{"compound": "cabriite (Pd2CuSn)", "method": "DFT (PBEsol)", "D(E) averaged from about 0.4 eV below to about 0.4 eV above E_F [states/eV per atom]": 0.456}
{"compound": "Ir2Rh4Al3Ga3", "space_group": "Pmmm", "method": "DFT-LDA", "D(E) averaged from about 0.4 eV below to about 0.4 eV above E_F [states/eV per atom]": 0.384}
{"compound": "TaPtSi", "space_group": "Pnma", "method": "vdW-DF-cx", "D(E) averaged from about 0.4 eV below to about 0.4 eV above E_F [states/eV per atom]": 0.529}
{"compound": "Co1 Ge2 Ir2 Pt1 Si6", "space_group": "Pm", "system": "biaxially strained by -1% in the (001) plane", "method": "HISS+SOC", "D(E) averaged from about 0.4 eV below to about 0.4 eV above E_F [states/eV per atom]": 0.215}
{"compound": "Ge1 Ir1 Nb1", "space_group": "P-42m", "method": "DFT (PBEsol)", "D(E) averaged from about 0.4 eV below to about 0.4 eV above E_F [states/eV per atom]": 0.320, "Hill-averaged shear modulus G_H [GPa]": 65.84, "VRH Young's modulus [GPa]": 177.1, "c11 [GPa]": 268.9, "c12 [GPa]": 155.9, "c13 [GPa]": 147.8}
{"compound": "Co2 Ni1 Ti3", "space_group": "C2/c", "method": "DFT (PBEsol)", "D(E) averaged from about 0.4 eV below to about 0.4 eV above E_F [states/eV per atom]": 0.741}
{"compound": "RuAuCd2In2", "space_group": "P4/mmm", "method": "DFT (r2SCAN)", "remark": "doubtful", "D(E) averaged from about 0.4 eV below to about 0.4 eV above E_F [states/eV per atom]": 0.498}
{"compound": "Fe4 Mn1 Pt3", "space_group": "Pm", "system": "+2% biaxial strain in (001), no Poisson relaxation", "method": "DFT (PBEsol)", "D(E) averaged from about 0.4 eV below to about 0.4 eV above E_F [states/eV per atom]": 1.015, "largest atomic spin magnetic moment [μ_B]": 2.947, "E_strain [meV per atom]": 13.32, "average in-plane normal stress (+ tensile, − compressive) [GPa]": 7.931}
{"compound": "Cu1 Ge4", "space_group": "P3121", "method": "hybrid DFT (HSE06)", "D(E) averaged from about 0.4 eV below to about 0.4 eV above E_F [states/eV per atom]": 0.352}
{"compound": "Co8 Sc1 Ti3", "space_group": "R3m", "method": "hybrid DFT (HSE06)", "remark": "doubtful: a missing or small moment may come from starting with too little spin, or none", "D(E) averaged from about 0.4 eV below to about 0.4 eV above E_F [states/eV per atom]": 0.826}
{"compound": "Ni1 Sc6 Zn5", "space_group": "Immm", "method": "SG4", "D(E) averaged from about 0.4 eV below to about 0.4 eV above E_F [states/eV per atom]": 0.798}
{"compound": "O8 V1 W3", "space_group": "Pmmn", "method": "DFT-LDA", "D(E) averaged from about 0.4 eV below to about 0.4 eV above E_F [states/eV per atom]": 0.351}
{"compound": "Fe1 Ni12 Pd3", "space_group": "P4/mmm", "method": "v2-sregTM", "D(E) averaged from about 0.4 eV below to about 0.4 eV above E_F [states/eV per atom]": 1.096, "spin polarisation near the Fermi level [%]": -67.51, "largest atomic spin magnetic moment [μ_B]": 2.902}
{"compound": "Au2 In6 Pd1", "space_group": "C2/m", "system": "Immm site ordering", "method": "DFT (PBEsol)", "D(E) averaged from about 0.4 eV below to about 0.4 eV above E_F [states/eV per atom]": 0.342}
{"compound": "Au1 Cu2 Pd6 Sn3", "space_group": "Pmmm", "system": "biaxially strained by -0.75% in the (010) plane", "method": "hybrid DFT (HSE06)", "D(E) averaged from about 0.4 eV below to about 0.4 eV above E_F [states/eV per atom]": 0.362, "E_strain [meV per atom]": 0.900, "average in-plane normal stress (+ tensile, − compressive) [GPa]": -0.999}
{"compound": "Mg1 Ni12 Si3", "space_group": "P4/mmm", "method": "DFT (r2SCAN)", "D(E) averaged from about 0.4 eV below to about 0.4 eV above E_F [states/eV per atom]": 0.603, "spin polarisation near the Fermi level [%]": -35.98, "largest atomic spin magnetic moment [μ_B]": 0.461}
{"compound": "Ir1 Mo1 Ru5 W1", "space_group": "Amm2", "method": "SOGGA11", "D(E) averaged from about 0.4 eV below to about 0.4 eV above E_F [states/eV per atom]": 0.851}
{"compound": "TiV2AlC2", "space_group": "P63/mmc", "method": "DFT (PBEsol)", "D(E) averaged from about 0.4 eV below to about 0.4 eV above E_F [states/eV per atom]": 0.442, "Hill-averaged shear modulus G_H [GPa]": 144.5, "VRH Young's modulus [GPa]": 349.2, "c11 [GPa]": 378.4, "c12 [GPa]": 103.1, "c13 [GPa]": 119.5}
{"compound": "Au1 Ca1 Ga1", "space_group": "Pnma", "system": "+1.8% shear, axes [001] and [100]", "method": "optPBE-vdW", "D(E) averaged from about 0.4 eV below to about 0.4 eV above E_F [states/eV per atom]": 0.503}
{"compound": "Ba3 Bi2 Se7", "space_group": "I4/mmm", "method": "DFT (PBEsol)", "D(E) averaged from about 0.4 eV below to about 0.4 eV above E_F [states/eV per atom]": 0.520}
{"compound": "Al5 Ru6 Ta1", "space_group": "Cmmm", "method": "SCAN+rVV10", "D(E) averaged from about 0.4 eV below to about 0.4 eV above E_F [states/eV per atom]": 0.604}
{"compound": "Co10 Nb1 W1", "space_group": "P312", "system": "at 3 GPa", "method": "optPBE-vdW", "D(E) averaged from about 0.4 eV below to about 0.4 eV above E_F [states/eV per atom]": 1.361, "spin polarisation near the Fermi level [%]": -31.65, "largest atomic spin magnetic moment [μ_B]": 1.087}
{"compound": "Se3 Sn4 Ta4 Te1", "space_group": "I4mm", "system": "biaxially strained by +2% in the (001) plane", "method": "AM05", "D(E) averaged from about 0.4 eV below to about 0.4 eV above E_F [states/eV per atom]": 0.417}
{"compound": "Hf1 Te8 Ti1 Zr2", "space_group": "P2/m", "system": "at 8 GPa", "method": "TM", "D(E) averaged from about 0.4 eV below to about 0.4 eV above E_F [states/eV per atom]": 0.360}